Q: What does PBEsol on HSE06 geometries give for vanadium on the Al site in wurtzite AlN (charge +1, spin 1/2, about Cs symmetry, nucleus: Al with 4 N at 1.87 to 1.92 Å, 3.14 Å from the atom with the most spin, mean of 2 alike) (remark: not a gapped ground state in this method; sensitive to the k-mesh)?
A: The ²⁷Al CQ is 4.17 MHz and the local spin population from Voronoi analysis is 0.004 electrons.

Task: estimate the r2SCAN on HSE06 geometries result for N on the As site complexed with Se on the As site (N_As–Se_As) in zinc blende GaAs (charge 0, spin 1/2, about Cs symmetry, nucleus: Ga with 4 As at 2.45 to 2.47 Å, 4.31 Å from the atom with the most spin, mean of 2 alike) (remark: this charge is never the stable one; the cell is far too small for this state; rough, as it's sensitive to the k-mesh; the isotropic part lacks core polarization; in a test radical the isotropic part was over 25% off the all-electron value).
Answer: gallium-69 contact hyperfine constant 191 MHz and anisotropic part (A∥ − a_iso)/2 of the ⁶⁹Ga hyperfine interaction 3.37 MHz

Q: What does PBEsol on HSE06 geometries give for vanadium (V, which isn't a vacancy) on Si's site next to interstitial F in 4H-SiC (P63mc) (4H polytype, charge -2, spin 1, on the hexagonal site of Si, about Cs symmetry, nucleus: Si with 4 C at 1.84 to 1.89 Å, 3.08 Å from the atom with the most spin, mean of 3 alike)?
A: The local spin population from Voronoi analysis is 0.016 electrons.

Task: estimate the r2SCAN on r2SCAN+rVV10 geometries result for reacted ClF3 (split into Cl (on Si) and 3 × F (on Si)) on Si(100)-(2×1) with two F atoms per dimer, one at each end (coverage 0.85 per nm²) (remark: other products may be lower).
Answer: adsorption-induced vacuum level shift ΔE_vac (relative to the surface without adsorbate) -0.07 eV